Calculated properties

amorphous Ga-Zn mixed oxide with a molar Ga-to-Zn ratio of 5:1, Ga atom (bonded to 4 O at 1.83 to 1.85 Å) (the higher in coupling of 2 such), melt-quench model no. 6, without defects by HSE06 on r²SCAN geometries (remark: such values missed their lab check; a learned potential made the glass; the sign means little, as η is near 1) => ⁷¹Ga QCC (C_Q) -15.5 MHz
the intermediate in the aqueous cleavage of the Si-C bond of SiF3-CH2Si(OH)3 (a cluster model of SiC or SiCO) by acid hydrolysis with H3O⁺, 3 further explicit waters, etchant at 1 mol/L, associative path; at this point: adduct by B3LYP-D4/C-PCM => d(Si–C) for the bond to the leaving group 1.878 Å, length of the new Si-O bond 1.700 Å, angle subtended at the central atom by the added group and the leaving group 127 degrees
diamond(111), with one H on each top C atom, after adsorbing 2.3 H per nm², reaction 1/2 H2(g) → H(surface), 0.88 nm² supercell by r²SCAN+rVV10 (remark: this method missed its lab check on metals; a rebuilt layer, which a real surface needn't reach) => integral reaction energy at this coverage, averaged from zero coverage 1.09 eV
surface reaction HCHO_ads → HCO_ads + H_ads on Rh(111) with 6.0 × 10¹⁴ cm⁻² of preadsorbed Cl, supercell area of 1.01 nm² by harmonic transition-state theory on rev-vdW-DF2 (remark: this method missed its lab check on clean surfaces' barriers) => log10(k1/s⁻¹), forward step, T = 200 °C 11.2, log10(k1/s⁻¹), forward step, T = 300 °C 11.3, log10(k1/s⁻¹), forward step, T = 400 °C 11.4, 300 °C reverse rate constant per site at unit coverages, log10(k/s⁻¹) 6.9
single Mg atom adsorbed on W(100) by r²SCAN+rVV10 (remark: the slab's magnetism may be an artefact) => shortest distance to an W atom at the most stable adsorption site 2.87 Å, height h at the preferred adsorption site, above the top atom of the clean surface 1.84 Å, q_Bader at the most stable adsorption site 1.14 e, absolute value of the Hirshfeld-projected spin moment on the adatom, most stable site 0.00 μ_B
gas-phase reaction CH2CCHNH2 → CH2CCH + NH2 by r²SCAN+rVV10//PBE0-D3(BJ) (remark: not checked against measurements) => enthalpy change for the reaction at 298 K 302.9 kJ mol⁻¹
O vacancy with added N near the amorphous Al2O3/amorphous In3GaZn2O8 interface, 2.6 Å from interface 1 on the amorphous In3GaZn2O8 side by HISS (remark: one site in one model; the defect moves or rebonds away from this site; includes a wider rearrangement of the stack; an unsure charge correction; the same calculation in HSE06 missed its lab check) => Fermi level above the amorphous In3GaZn2O8 VBM at which charge states +5 and +4 have equal formation energy 1.96 eV
amorphous In-Zn mixed oxide with a molar In-to-Zn ratio of 1:2, O atom (bonded to 3 In and 2 Zn at 2.15 to 2.53 Å), melt-quench model no. 7, without defects by HSE06 on r²SCAN geometries (remark: such values missed their lab check; a learned potential made the glass) => ¹⁷O NMR quadrupolar coupling parameter C_Q -1.76 MHz
bare GaAs(110), Co atom (bonded to 7 C, and to Ga of the surface) of intact adsorbed CoCp(CO)2, coverage 0.74 per nm² by r²SCAN ΔSCF on r²SCAN+rVV10 geometries (remark: not checked against measurements; less sure for a transition metal in a compound) => initial-state part of the Co 2p3/2 shift (relative to Co bonded to 7 C in gaseous CoCp(CO)2) 1.71 eV
sinoite (disilicon dinitride oxide), Mn_Si, charge 0, spin 3/2, about C1 symmetry, nucleus: Si with 1 O at 1.62 Å and 3 N at 1.72 to 1.73 Å, 3.13 Å from the atom with the most spin by PBEsol on HSE06 geometries => site spin magnetisation (Voronoi-cell integration) 0.014 electrons
amorphous multicomponent oxide with In, Ga and Zn cations in a mole ratio of 1:4:1, H atom (of a hydroxyl; nearest O at 0.974 and 2.60 Å; its O has Ga at 2.08 Å (which has 5 O), Ga at 2.12 Å (5 O), In at 2.28 Å (3 O)) at interstitial H (charge -1; as a hydroxyl; nearest metals Ga at 2.4 Å, Ga at 2.5 Å, In at 2.5 Å, Ga at 3.3 Å and Ga at 3.5 Å) by r2SCAN (remark: such values missed their lab check, which had only other elements; a learned potential made the glass; the structure isn't a minimum in HSE06; metals trap two of the electrons, and in HSE06 such forms are almost never as stable as charge +1; includes a lasting rearrangement of the glass) => C_Q (e²qQ/h) of ²H 0.280 MHz, η (EFG) 0.04
amorphous multicomponent oxide with In, Ga and Zn cations in a mole ratio of 2:1:3, O atom (bonded to 3 In and 1 Zn; 2.75 Å from the defect) at interstitial H (charge -1; as H on metal; nearest metals In at 1.9 Å, In at 2.0 Å, In at 3.0 Å, Zn at 3.5 Å and Zn at 3.6 Å) by HSE06 on r²SCAN geometries (remark: such values missed their lab check; a learned potential made the glass; usually not the lowest form at this charge; includes a lasting rearrangement of the glass; the sign means little, as η is near 1) => ¹⁷O NMR quadrupolar coupling parameter C_Q -4.74 MHz
clean (10-10) facet of wurtzite ZnO, band of the antisymmetric Zn-O stretch of O bonded to Mo and three Zn (mixed with the antisymmetric Mo-O stretch of O bonded to Mo and three Zn; the higher in wavenumber of 2 such; one mode per cell) at the reacting site after the step MoO2Cl2 → MoO2Cl* + Cl*, 1.3 nm² surface cell by PBEsol (remark: not checked against measurements; the product may have lower forms; less sure, as it couples to atoms that were held; rough, from few k-points) => IR intensity per cell summed over both in-plane directions 460 km/mol
O dangling bond (backed by one Si) near the interface of amorphous SiO2 on monolayer MoS2, 2.4 Å into the amorphous SiO2 from interface 2, total charge 0, reaction: O-H → bare O + H on a nearby anion by HSE06+D3(BJ) (remark: one path at one site in one model; an end point may not be fully relaxed; not checked against measurements) => activation energy of the forward reaction 2.45 eV, reverse energy barrier 0.21 eV, energy change of the reaction (products minus reactants) 2.24 eV
α-cristobalite SiO2(101) surface with 4.9 single silanol groups per nm², band of the Si-O stretch of OH bonded to Si (mixed with the bend of OH bonded to Si; motion of the slab's own bonds; 6 modes per cell) at the reacting site before the step O-H* + Mo(NMe2)4 → O-Mo(NMe2)3* + HNMe2, 1.6 nm² surface cell by rev-vdW-DF2 (remark: not checked against measurements) => out-of-plane IR intensity per cell 410 km/mol
gaseous PtO(OH)2, name: dihydroxooxoplatinum by binary-encounter-Bethe (BEB) theory on G0W0 levels//ωB97X-D3(BJ) (remark: not checked against measurements) => σ_ion (total, electron impact, 70 eV) 11.3 Å², σ_ion (total, electron impact, 100 eV) 11.5 Å², σ_ion (total, electron impact, 200 eV) 9.76 Å², σ_ion (total, electron impact, 500 eV) 6.09 Å², σ_ion (total, electron impact, 1000 eV) 3.78 Å²
amorphous multicomponent oxide with In, Ga and Zn cations in a mole ratio of 2:2:1, O atom (neighbours Ga at 1.84 Å (which has 4 O), Ga at 1.86 Å (4 O), In at 2.27 Å (5 O)), no defects, quench #6, broadening = 1 eV, energy calibrated to expt. ZnO peak by r²SCAN with half a core hole (remark: such values missed their lab check; a learned potential made the glass) => rising-edge energy at 0.25 Mb in the O K-edge absorption spectrum 532.37 eV, center of mass of the O K-edge XAS spectrum between 528 and 548 eV 539.07 eV, O K-edge XAS peak position (1st of 4 peaks) 534.0 eV, O K-edge absorption peak energy (2nd of 4 peaks) 536.5 eV, O K-edge absorption peak energy (3rd of 4 peaks) 541.2 eV, energy of the 4th of 4 peaks in the oxygen K-edge X-ray absorption spectrum 546.9 eV
AbbA–BaaB-stacked antiparallel homobilayer of GaSe-type GaTe, site letters run upward through the stack, cations lowercase and anions uppercase by r²SCAN+rVV10 (remark: not checked against measurements) => E_VBM − E_vac (top-side vacuum, k at 0.12 of Γ→K) -5.147 eV, projected weight of the highest-energy valence band state on layer 1 from the bottom 50 %, projected weight of the highest-energy valence band state on layer 2 from the bottom 50 %, conduction band edge at M with respect to the vacuum level above the slab -3.962 eV, CBM weight on layer 1 from the bottom 50 %, CBM weight on layer 2 from the bottom 50 %
monoclinic zirconia (P21/c, monoclinic), N_O-Ti_Zr associate, charge +2, spin 1/2, on the O site with 3 Zr at a mean 2.09 Å, about C1 symmetry, nucleus: Ti with 6 O at 1.92 to 2.28 Å and 1 N at 2.02 Å, part of the defect, 2.02 Å from the atom with the most spin by PBEsol on HSE06 geometries (remark: transition-metal guests' couplings missed their lab check; much of the isotropic part may be the PAW potential's error; the orbital term is left out, and may be large) => isotropic part of the ⁴⁷Ti hyperfine tensor 0.76 MHz
the reaction Hf(MeCp)(NH)* → Hf(MeCp)N* + H* on Hf/N-terminated HfN(100) by harmonic transition-state theory on optB88-vdW//rev-vdW-DF2 (remark: the same calculation in rev-vdW-DF2 missed its lab check on barriers; the barrier may be too low, as DFT didn't follow the whole path) => log10(k1/s⁻¹), forward step, T = 200 °C 2.9, log10(k1/s⁻¹), forward step, T = 300 °C 4.6, log10(k1/s⁻¹), forward step, T = 400 °C 5.8, 300 °C reverse rate constant per site at unit coverages, log10(k/s⁻¹) 6.9
N on Si's site near the interface of pseudomorphic Si0.75Ge0.25 on Si(001), Si0.75Ge0.25 side of interface 1, d = 0.3 Å by HSE06 (remark: one site in one model; this method missed its lab check) => (+1/0) charge transition level above the VBM of Si0.75Ge0.25 0.04 eV, (0/-1) charge transition level above the VBM of Si0.75Ge0.25 0.58 eV
interstitial boron just below the iridium (100) surface, 1.7 B nm⁻², minimum-energy site for 2.15 Å ≤ depth ≤ 4.3 Å by BEEF-vdW on rescaled rev-vdW-DF2 geometries (remark: the same calculation in rev-vdW-DF2 missed its lab check on pure metals; the real surface reconstructs, unlike this one) => solution energy of boron with respect to gaseous BH3 less 3/2 H2 (exothermic negative) -0.39 eV, ΔE vs. B(ads) 1.83 eV
aqueous Si–N hydrolysis of the SiF3-NHSi(NH2)3 cluster model of SiN_x with water as the attacking species, in neat water with 3 additional explicit waters, associative route by r²SCAN-D4/SMD//B3LYP-D4 (remark: this method missed its lab check; ωB97M-V's Si-N barriers are far below those from measured etch rates) => largest free energy barrier at 25 °C measured from the reactants or any preceding minimum 42.9 kJ mol⁻¹, per-bond log10 TST rate (rate in s⁻¹) in water alone at T = 25 °C 5.3
hafnon (hafnium silicate), Fe_Hf, minimum-energy configuration at every charge state by HSE06 (remark: the supercell may bias an open shell's anisotropy; not checked against measurements) => rate of change of the formation energy with equibiaxial tensile strain in (001), charge -1, Fermi level at the top of the valence band 92 meV/%, ∂E_form/∂ε for [100] uniaxial loading with free lateral relaxation, tensile strain positive, charge -1, Fermi energy at the VBM 44 meV/%